Within r2SCAN+rVV10, GeCl4 adsorbed on hydroxylated m-ZrO2(-111), 4.5 bridging OH nm⁻² (intact molecule, surface coverage 0.75 nm^-2) (remark: not checked against measurements; a bond of the surface opens) is found to have an adsorption energy, negative when adsorption is favourable of -2.03 eV.

Within HSE06 on r2SCAN geometries, an O atom (bonded to 3 In; to 4 In without the defect; 3.77 Å from the defect) at an O vacancy holding one H (charge -1; as H on metal; the missing O was bonded to 3 In and 1 Ga; nearest metals In at 1.8 Å, In at 2.4 Å, Ga at 2.6 Å, In at 3.5 Å and In at 3.6 Å) in a-InGaZnO (In:Ga:Zn = 2:1:1) (remark: such values missed their lab check; a learned potential made the glass; it may ionize in a larger cell; metals trap two of the electrons, and in HSE06 such forms are almost never as stable as charge +1; includes a lasting rearrangement of the glass) is found to have a ¹⁷O NMR quadrupolar coupling parameter C_Q of 3.63 MHz.